{"formula": "CoTa2O6", "sg": "P42/mnm", "xc": "r2SCAN+U", "electron mass (in the ab plane) [m_e]": 5.1, "electron mass (along c) [m_e]": 1.1}
{"formula": "rubidium thallium copper iodide (RbTlCu₂I₄)", "sg": "#23", "xc": "r2SCAN+rVV10", "band centre from the valence band top (filled shells, Cu 3d) [eV]": -1.12, "electrons per atom (filled shells, I 5p)": 5.4, "band centre from the valence band top (filled shells, I 5p) [eV]": -2.17}
{"formula": "potassium promethium erbium telluride (K₂PmErTe₄)", "sg": "#10", "xc": "r2SCAN+rVV10 shifted to the HSE06 gap", "remark": "4f levels left out", "calculated onset above band gap [eV]": 0.83, "onset of direct absorption at 10 per μm [eV]": 2.85, "direct absorption at 589 nm [per μm]": 0.13, "efficiency of an ideal solar cell 0.5 μm thick by direct absorption [%]": 9.3}
{"formula": "francium potassium gadolinium bromide (Fr₂KGdBr₆)", "sg": "#225", "xc": "r2SCAN+rVV10", "effective density of valence states at 300 K [per cm³]": 5.9e+20, "distance to the next valence band of its spin [eV]": 0.00, "distance to the valence top of the other spin [eV]": 0.00}
{"formula": "magnesium indium neptunium oxide (Mg₂InNpO₆)", "sg": "#146", "xc": "DFT-HSE06", "calculated band gap [eV]": 3.11}
{"formula": "Mg-Ga-Sn compound Mg₆GaSn", "sg": "#123", "xc": "DFT-r2SCAN", "mean Bader charge (Mg) [e]": 1.20, "mean Bader charge (Ga) [e]": -3.80, "mean Bader charge (Sn) [e]": -3.37}
{"formula": "thallium chromium tin chloride (TlCrSn₂Cl₈)", "sg": "#2", "xc": "r2SCAN+U+rVV10", "remark": "Some of its fitted couplings may be false, so none of these values can be relied on", "mean spins with what they induce (Cr) [μB]": 3}
{"formula": "Cu2ZrTe3", "sg": "C2/m", "xc": "HSE06 + spin-orbit coupling", "electron mass in the lightest direction [m_e]": 0.27, "electron mass in the heaviest direction [m_e]": 3.4, "electron density of states mass [m_e]": 1.3, "effective density of conduction states at 300 K [per cm³]": 3.5e+19, "hole mass [m_e]": 0.32, "hole mass in the lightest direction [m_e]": 0.16}
{"formula": "B1 Ba2 Cl17 Zr6", "sg": "#87", "xc": "DFT-HSE06", "calculated least direct gap [eV]": 1.78, "calculated band gap with spin-orbit coupling [eV]": 1.73}
{"formula": "KAg2Be2F7", "sg": "R32", "xc": "DFT-r2SCAN", "mean Bader charge (K) [e]": 0.92, "mean Bader charge (Ag) [e]": 0.77, "mean Bader charge (Be) [e]": 1.78, "mean Bader charge (F) [e]": -0.86}
{"formula": "Mg-Pd-In-Ga compound Mg₄Pd₂InGa", "sg": "#187", "xc": "DFT-r2SCAN", "electrons per atom (filled shells, Ga 4s)": 1.5, "band centre from the Fermi level (filled shells, Ga 4s) [eV]": -6.23, "electrons per atom (filled shells, Ga 4p)": 2.9, "band centre from the Fermi level (filled shells, Ga 4p) [eV]": -2.54}
{"formula": "1T-TiS₂", "xc": "r2SCAN+rVV10", "bulk over shear modulus": 1.37, "longitudinal sound speed [km/s]": 5.10, "transverse sound speed [km/s]": 3.10, "mean sound speed [km/s]": 3.42, "Debye temperature [K]": 380, "minimum lattice thermal conductivity [W/(m K)]": 0.87, "measured": "Debye temperature = 234 K (calorimetric, from T^3 term, counting one atom per mole, low-temperature heat capacity)"}
{"formula": "NiFe2Se4", "sg": "Cm", "xc": "DFT-r2SCAN", "site moments (Ni) [μB]": 1.13}
{"formula": "K2PbCl4", "sg": "Pbam", "xc": "r2SCAN shifted to the HSE06 gap + spin-orbit coupling", "refractive index at 589 nm (along a)": 1.81, "refractive index at 589 nm (along b)": 1.84, "refractive index at 589 nm (along c)": 1.85}
{"formula": "C3 Ca4 S1", "sg": "#1", "xc": "DFT-r2SCAN", "permittivity at 633 nm (ε1)": 5.8, "permittivity at 633 nm (ε2)": 3.8}
{"formula": "CrNbS5", "sg": "P21/m", "xc": "r2SCAN+rVV10", "elastic constant (C11) [GPa]": 66.3, "elastic constant (C12) [GPa]": 26.3, "elastic constant (C13) [GPa]": 15.9, "elastic constant (C22) [GPa]": 155, "elastic constant (C23) [GPa]": 15.4, "elastic constant (C33) [GPa]": 93.2}
{"formula": "LaCeGeI2", "sg": "P3m1", "xc": "r2SCAN+rVV10", "electrons per atom (filled shells, Ge 4s)": 1.4, "band centre from the valence band top (filled shells, Ge 4s) [eV]": -7.23, "electrons per atom (filled shells, Ge 4p)": 3.1, "band centre from the valence band top (filled shells, Ge 4p) [eV]": -0.93, "electrons per atom (filled shells, I 5p)": 5.2, "band centre from the valence band top (filled shells, I 5p) [eV]": -3.47}
{"formula": "potassium lanthanum titanium oxide (KLaTi₂O₆)", "sg": "#15", "xc": "r2SCAN shifted to the HSE06 gap", "refractive index at 589 nm (at 31° from c)": 1.84, "refractive index at 589 nm (at 47° from a)": 1.90, "refractive index at 589 nm (along b)": 1.92}
{"formula": "Eu3Mg5Si5", "sg": "Pnma", "xc": "DFT-r2SCAN", "mean Bader basin volume (Eu) [Å³]": 21.6, "mean Bader basin volume (Mg) [Å³]": 7.1, "mean Bader basin volume (Si) [Å³]": 37.3}
{"formula": "lanthanum gallium oxide (La₄Ga₆O₁₅)", "sg": "#46", "xc": "r2SCAN shifted to the HSE06 gap", "onset of direct absorption at 1 per μm [eV]": 5.07, "calculated onset above band gap [eV]": 0.35, "onset of direct absorption at 10 per μm [eV]": 6.04, "direct absorption at 589 nm [per μm]": 0.00, "efficiency of an ideal solar cell 0.5 μm thick by direct absorption [%]": 0.0}
{"formula": "Al1 Br1 Te1", "sg": "#12", "xc": "DFT-HSE06", "calculated least direct gap [eV]": 3.06, "calculated band gap with spin-orbit coupling [eV]": 2.67, "calculated least direct gap with spin-orbit coupling [eV]": 2.93}
{"formula": "FeCoB2", "sg": "Pmn21", "xc": "DFT-r2SCAN", "permittivity at 633 nm (ε1)": -0.43, "permittivity at 633 nm (ε2)": 23}
{"formula": "Ba-Mg-In compound BaMg₆In₆", "sg": "#71", "xc": "DFT-r2SCAN", "interband ε2 (3 eV)": 10, "interband ε2 (5 eV)": 1.9}
{"formula": "Ba-Cu-Ga compound Ba₂Cu₂Ga", "sg": "#71", "xc": "DFT-r2SCAN", "volume [Å³/atom]": 27.5}